Within r²SCAN with HSE06 band edges, interstitial Pd (Pdᵢ) in zinc-blende aluminium phosphide (F4̄3m) (remark: a lower state may be missing; a further charge may be stable) is found to have an upper limit of the stable charge-state range of 2 e and a lowest stable defect charge state of 0.00 e.
Br replacing N (Br_N) in ScAl₇N₈ (Cm) (ordered compound, not a random alloy, Wyckoff site 2a, 4 × Al at d_avg = 1.94 Å) was studied in DFT-HSE06, where its upper limit of the stable charge-state range equals 2 e.
Interstitial K (Kᵢ) in zinc-blende cadmium telluride was studied in DD-RSH-CAM (remark: a lower state may be missing; this method missed its lab check), where its upper limit of the stable charge-state range equals 1 e and its lowest stable defect charge state equals 0.00 e.
I replacing As (I_As) in In₃AlAs₄ (P4̄3m) (atomically ordered alloy) was studied in DFT-HSE06, where its upper limit of the stable charge-state range equals 2 e and its lowest stable defect charge state equals 0.00 e.
Bi replacing Cd (Bi_Cd) in zinc-blende cadmium(II) sulfide was studied in DD-RSH-CAM (remark: a further charge may be stable), where its upper limit of the stable charge-state range equals 2 e and its lowest stable defect charge state equals 0.00 e.
Within r²SCAN with HSE06 band edges, interstitial B (Bᵢ) in Si₂CN₄ (silicon carbodiimide nitride) (Aea2) (remark: a lower state may be missing; a further charge may be stable) is found to have an upper limit of the stable charge-state range of 1 e.
Within r²SCAN with HSE06 band edges, As replacing O (As_O) in cubic strontium titanium oxide (Pm3̄m) (remark: a further charge may be stable; this method missed its lab check) is found to have an upper limit of the stable charge-state range of 7 e.
Cr replacing Al (Cr_Al) in luzonite Ga₃AlAs₄ (P4̄3m) (atomically ordered alloy) was studied in DFT-HSE06 (remark: this method missed its lab check), where its upper limit of the stable charge-state range equals 1 e and its lowest stable defect charge state equals -1 e.
Within DFT-HSE06, interstitial O (Oᵢ) in Mg₃CdTe₄ (P4̄3m) (atomically ordered alloy) (remark: a lower state may be missing; this method missed its lab check) is found to have an upper limit of the stable charge-state range of 1 e and a lowest stable defect charge state of -2 e.
Bi on Al's site in Al8SbAs7 (F-43m) (an ordered alloy, on the 16e site with 4 As neighbours at a mean 2.48 Å) was studied in DFT-HSE06 (remark: a charge may not be stable), where its upper limit of the stable charge-state range equals 2 e.
a complex of two neighboring C_S defects, one in each S plane, in free-standing single-layer 2H-MoS₂ was studied in DFT-HSE06 (remark: a charge is only barely stable), where its largest stable q (signed) equals 0.00 e and its lowest thermodynamically stable charge state equals -2 e.
Within DD-RSH-CAM, Ca replacing Sn (Ca_Sn) in rutile stannic oxide (P4₂/mnm) (remark: a further charge may be stable) is found to have an upper limit of the stable charge-state range of 0.00 e.
Within DD-RSH-CAM, P replacing O (P_O) in bixbyite yttrium(III) oxide (remark: this method missed its lab check) is found to have an upper limit of the stable charge-state range of 7 e.
Within r²SCAN with HSE06 band edges, interstitial Mo (Moᵢ) in InAl₃As₄ (P4̄3m) (atomically ordered alloy) (remark: a lower state may be missing; a further charge may be stable; a charge may not be stable) is found to have an upper limit of the stable charge-state range of 3 e.
Co replacing Ga (Co_Ga) in GaAlSb₂ (P4̄m2) (atomically ordered alloy) was studied in DFT-HSE06 (remark: this method missed its lab check), where its upper limit of the stable charge-state range equals 0.00 e and its lowest stable defect charge state equals -1 e.
Se replacing P (Se_P) in GaAl₃P₄ (P4̄3m) (atomically ordered alloy) was studied in r²SCAN with HSE06 band edges (remark: a further charge may be stable; this method missed its lab check), where its upper limit of the stable charge-state range equals 1 e and its lowest stable defect charge state equals 0.00 e.
Mo on Zr's site in ZrSiO4 (I41/amd) was studied in DD-RSH-CAM, where its upper limit of the stable charge-state range equals 2 e.
Re replacing Bi (Re_Bi) in BiSbTe₃ (P2/m) (atomically ordered alloy) was studied in DD-RSH-CAM (remark: this method missed its lab check), where its upper limit of the stable charge-state range equals 1 e and its lowest stable defect charge state equals 0.00 e.
Within r²SCAN with HSE06 band edges, Ba on Zr's site in HfZrO4 (P-1) (an ordered alloy) is found to have an upper limit of the stable charge-state range of 4 e and a lowest stable defect charge state of -2 e.
B replacing Te (B_Te) in rhombohedral bismuth(III) telluride (R3̄m) (occupying the 6c position, with site-to-neighbor distances to 3 Bi and 2 Te averaging 3.36 Å) was studied in DD-RSH-CAM (remark: a charge may not be stable; a further charge may be stable; this method missed its lab check), where its upper limit of the stable charge-state range equals 5 e.
Within DD-RSH-CAM, Ir replacing B (Ir_B) in Al₇BN₈ (Cm) (atomically ordered alloy) is found to have an upper limit of the stable charge-state range of 2 e.
Within r²SCAN with HSE06 band edges, N on O's site in HfSiO4 (I41/amd) (remark: a further charge may be stable; the carriers may be the host's own; a charge may not be stable; this method missed its lab check) is found to have an upper limit of the stable charge-state range of 5 e.
Interstitial W in cubic Sc2O3 (Ia-3) was studied in DD-RSH-CAM (remark: a lower state may be missing; a further charge may be stable; this method missed its lab check), where its upper limit of the stable charge-state range equals 6 e and its lowest stable defect charge state equals 0.00 e.
K replacing Al (K_Al) in AlSb (aluminum antimonide) (F4̄3m) was studied in DFT-HSE06 (remark: a further charge may be stable), where its upper limit of the stable charge-state range equals 0.00 e and its lowest stable defect charge state equals -2 e.